compound  space group  system  theory  bulk modulus [GPa]
chalcopyrite GaLiTe$_{2}$  -  at a pressure of 2 GPa  PBEsol  38
ordered Mg$_{0.5}$Zn$_{0.5}$Te  P$\bar{4}$m2  -4.5% equibiaxial strain in (001)  PBEsol  51
L12 Ir$_{3}$Ta  Pm$\bar{3}$m  -  PET-OMAD-S (machine-learned potential)  323
Al$_{2}$GaN$_{4}$Sc  P4mm  -  PBEsol  230